First-principles data

Formula & Symmetry & Case & Theory & Remark & Result \\
\hline
Si(100)-(2×1) with one OH and one H coadsorbed on each dimer in a non-alternating arrangement along the row & - & O atom (in a molecule with no bond to the surface; bonded to H and S; donating an H bond to O) of intact adsorbed MeSO3H, at a coverage of 0.85/nm² & r²SCAN ΔSCF on r²SCAN+rVV10 geometries & its lab check passed, but had no case like this; the surface is metastable, as it has a lower form; at best metastable, as a reacted form is lower & core-level O 1s binding energy (from the vacuum level of the adsorbate-free surface, calibrated to one measured line) 538.18 eV \\
corundum (alumina) & - & defect pair of a carbon-for-oxygen substitution and a carbon-for-oxygen substitution, charge -1, spin 1/2, about C1 symmetry, nucleus: Al with 5 O at 1.85 to 2.05 Å and 1 C at 1.94 Å, 1.94 Å from the atom with the most spin & HSE06 & the isotropic part lacks core polarization & principal ²⁷Al hyperfine value (smallest in size) -16.5 MHz; principal ²⁷Al hyperfine value (middle in size) -21.9 MHz; principal ²⁷Al hyperfine value (largest in size) -23.3 MHz \\
gaseous SiMe3(NiPr2) & - & name: (diisopropylamino)trimethylsilane & binary-encounter-Bethe (BEB) theory on Hartree-Fock orbitals with an ωB97M-V threshold & this method missed its lab check & peak total electron-impact ionization cross section 29.8 Å² \\
a CuInP2S6-type monolayer of AgSbP2Se6 & - & in a form with no polar shift, on its own relaxed lattice & r2SCAN & not checked against measurements; it has no polar well & energy relative to the polar form -0.01 meV per 10-atom cell \\
BN & F-43m & C on N's site next to C on N's site, charge 0, atom: B with 2 N at 1.51 Å and 2 C at 1.63 Å, 1.6 Å from the defect & HSE06 ΔSCF on r²SCAN geometries & such values missed their lab check, which had only other elements & core-level B 1s binding-energy shift (relative to the perfect crystal) -1.04 eV \\
first transition state in the aqueous oxidation of the Si-Si bond of SiF-Si at a corner of a ten-atom cage cut from silicon and capped with H, as on a (111) face (a cluster model of silicon) by H2O2 with HF & - & 3 further explicit waters, etchant at 1 mol/L, its parts already together, multistep oxidation; at this point: Si-O forms and H transfer & ωB97M-V/SMD//B3LYP-D4 & - & Si-Si Wiberg bond order (bond to the leaving group) 0.94; intrinsic atomic orbital charge on the central Si 0.72 e; intrinsic atomic orbital charge on the leaving Si 0.18 e; Si-O Wiberg bond order (forming bond) 0.29 \\
(-111) face of monoclinic-phase ZrO2 hydroxylated to 2.3 terminal and 2.3 bridging OH nm⁻² with 2.3 coadsorbed H2O nm⁻² & - & Si atom (in SiH3; bonded to 3 H, and to O of the surface) of the adsorbed product of the step O-H* + SiH3(NiPr2) → O-SiH3* + HNiPr2, at a coverage of 0.75/nm² & r²SCAN ΔSCF on r²SCAN+rVV10 geometries & not checked against measurements; the product may have lower forms & core-level Si 2p3/2 binding-energy shift (relative to Si bonded to 3 H and N in gaseous SiH3(NiPr2)) -0.36 eV; initial-state part of the Si 2p3/2 shift (relative to Si bonded to 3 H and N in gaseous SiH3(NiPr2)) 0.71 eV; final-state (screening) part of the Si 2p3/2 shift (relative to Si bonded to 3 H and N in gaseous SiH3(NiPr2)) -1.07 eV \\
Si-centred dangling bond with O₂Si back-bonds near the interface of SiO2 grown on Si(111) & - & 1.4 Å into the amorphous SiO2 from interface 1, total charge +1, reaction: Si-H + H in a bond of the channel → bare Si + H2 & HSE06 & one path at one site in one model; this method missed its lab check & energy of the transition state relative to the neutral dangling bond alone, H2 in the gas and a hole at the valence edge of Si 0.36 eV; energy of the final state relative to the neutral dangling bond alone, H2 in the gas and a hole at the valence edge of Si -0.72 eV \\
an intermediate of the gas-phase oxidative addition Ni(CO)3 + PH3 → NiH(PH2)(CO)3 & - & singlet, with both the old and the new bonds & r²SCAN-D4//ωB97X-D3(BJ) & not checked against measurements & enthalpy at 298 K relative to the separated reactants -33.5 kJ/mol \\
gaseous Fe(acac)3 & - & name: tris(acetylacetonato)iron & ωB97M-V//ωB97X-D3(BJ) & not checked against measurements & vertical electron affinity 1.51 eV; anion vertical detachment energy 2.48 eV \\
the reaction NH2* + O* → NH* + OH* on Ir(100) & - & - & optB88-vdW//rev-vdW-DF2 & the same calculation in rev-vdW-DF2 missed its lab check; a lower minimum lies just before the saddle & activation barrier from the separately adsorbed reactants 0.33 eV \\
interstitial H near the interface of SiO2 on the polar faces of GaN & - & 1.6 Å into the amorphous SiO2 from interface 1, the Ga face, (0001), of GaN against SiO2, bonded to 1 O at charge +1, bonded to 1 Ga at charge -1 & HSE06 & one site in one model; the H stays a proton, with its electrons on the stack's own atoms & net spin moment (charge state 0) 1 μB; length of the H atom's shortest bond, to O (charge state 0) 0.988 Å; intrinsic atomic orbital (IAO) charge of the H atom (charge state 0) 0.43 e; largest Hirshfeld spin of one atom, on Ga (charge state 0) 0.52 μB \\
interstitial H near the interfaces of HfO2 over SiO2 on Si(001) & - & interface 2, first SiO2/HfO2 contact, site 4.8 Å inside a-HfO2, coordinated by 1 O at q = +1, by 3 Hf at q = -1 & r2SCAN & one site in one model; one charge is only metastable; the same calculation in HSE06 missed its lab check & transition level above valence band of Si (+1/-1) -0.09 eV \\
clean In0.5Ga0.5As(110) & - & C atom (bonded to O and 2 C, and to As of the surface) of intact adsorbed hexafluoroacetylacetone (enol), at a coverage of 0.69/nm² & HSE06 ΔSCF on r²SCAN+rVV10 geometries & not checked against measurements; the alloy is an ordered stand-in & core-level C 1s binding-energy shift (relative to C bonded to O and 2 C in gaseous Hhfac, 1.31, 1.36 and 1.52 Å from its heavy neighbours) -2.82 eV \\
a shorted capacitor of polar (Pca21) ZrO2 (001) between W(110) electrodes & - & 8 cation planes thick, bcc W strained to fit the film, abrupt single-domain model, polarization counted from cubic fluorite, with 1/2 O added for each outermost cation at its top interface, polarized away from the top interface & LDA on r²SCAN+rVV10 geometries & not checked against measurements & shift of the top interface's electron barrier from the stoichiometric interface's -0.06 eV \\
polar orthorhombic ZrO2 (space group Pca2_1) with 3.12% of the cations replaced by Ba and 3.12% by Mo & - & cell and ions relaxed to zero stress, single Zr30BaMoO64 SQS cell & r²SCAN+rVV10 & not checked against measurements & lattice constant a 5.297 Å; lattice constant b 5.085 Å; lattice constant c 5.111 Å \\
3C-SiC & F-43m & interstitial Mn, charge +1, no free-carrier scattering, 1e20 defects/cm³ & HSE06 (partly with r²SCAN force constants) + T-matrix and Boltzmann transport & the same calculation in r2SCAN missed its lab check on dopants that give free carriers; the defect's scattering is probably a little low; may not be converged in the phonon mesh & lattice thermal conductivity at 200 K 395 W/(m K); lattice thermal conductivity at 400 K 211 W/(m K); lattice thermal conductivity at 600 K 149 W/(m K) \\
amorphous multicomponent oxide with In, Ga and Zn cations in a mole ratio of 2:3:1 & - & In atom (neighbours O at 2.09, 2.12, 2.15, 2.18, 2.32 and 2.36 Å; nearest metal In at 2.99 Å; 4.01 Å from the defect) at an O vacancy with one H 3.0 Å away (charge 0; as H on metal; the missing O was bonded to 2 In, 1 Ga and 1 Zn; the metals nearest to the vacant site are In at 1.9 Å, In at 2.0 Å, In at 2.6 Å, In at 2.9 Å and In at 3.4 Å) & HSE06 on r²SCAN geometries & a learned potential made the glass; the structure isn't a minimum in HSE06; this form is never the stable one in HSE06 & net s spin on the atom (in its PAW sphere) 0.002 electrons; net p spin on the atom (in its PAW sphere) 0.000 electrons; net d spin on the atom (in its PAW sphere) 0.000 electrons \\
the aqueous cleavage of the Si-O bond of Si(CH3)2(OH)-OSiH3 (a cluster model of a low-k organosilicate) by HF with HCl & - & 3 further explicit waters, etchant at 1 mol/L, its parts already together, an alternative to the lowest path found, associative path & r²SCAN-D4/SMD//B3LYP-D4 & this method missed its lab check & Gibbs energy barrier at 25 °C (largest rise from the reactants or any minimum reached first) 65.8 kJ/mol \\
wurtzite AlN & P63mc & Zn on Al's site next to a vacancy of N, net spin 0 μB at charge 0 and 1 μB at charge -1 & r2SCAN & such values missed their lab check & emission width at 0 K (hole capture at charge -1) 0.52 eV \\
gaseous Mo(OH)3Cl & - & - & ωB97M-V//ωB97X-D3(BJ) & the singlet is spin-contaminated, so the true gap may be twice this & energy of the singlet relative to the triplet 38.2 kJ/mol \\
Si3H8(ads) → SiH3SiHSiH3(ads) + H(ads) on Si-terminated TaSi2(10-12), CH3O-precovered at 7.9 nm⁻² & - & surface cell area 1.53 nm² & harmonic transition-state theory on optB88-vdW//rev-vdW-DF2 & the same calculation in rev-vdW-DF2 missed its lab check on clean surfaces' barriers; the layer has a lower arrangement that the search missed; the surface itself rearranges; counts from the reactant's rearranged layer; the top may be too high, as its layer is in a higher form than the reactant's; the search may have missed a lower arrangement of the layer; may include a further rebuilding of the surface; getting through the layer probably has a higher barrier; only an estimate, as no saddle converged; further bonds break past the saddle & log10 of the reaction probability per collision from the gas (300 °C, if the layer doesn't block it) -17.2 \\
HZO & Pc & defect pair of a fluorine-for-oxygen substitution and a magnesium-for-hafnium substitution, polar orthorhombic phase, Hf and Zr in alternate (001) planes, charge 0, spin 1/2, on the O site with 1 Hf and 2 Zr at a mean 2.11 Å, about C1 symmetry, nucleus: Zr with 7 O at 2.01 to 2.27 Å, 2.27 Å from the atom with the most spin & PBEsol on HSE06 geometries & this charge is never the stable one & quadrupole coupling eQVzz/h of ⁹¹Zr -29.8 MHz; net spin on the atom (in its Voronoi cell) -0.009 electrons \\
scission of Ti(C6H6)2* into Ti(C6H6)* and C6H6* on Si-terminated TiSi2 (111) in the C54 structure, precovered with 7.7 CH3 per nm² & - & surface cell area 1.82 nm² & harmonic transition-state theory on r²SCAN+rVV10//rev-vdW-DF2 & the same calculation in rev-vdW-DF2 missed its lab check on clean surfaces' barriers; the surface itself rearranges; may be too fast, as any rise to the separated fragments isn't counted & log10 of the forward rate constant in s⁻¹ (200 °C) -5.5; log10 of the forward rate constant in s⁻¹ (300 °C) -2.3; log10 of the forward rate constant in s⁻¹ (400 °C) -0.1; log10 of the reaction probability per collision from the gas (300 °C, if the layer doesn't block it) -14.2 \\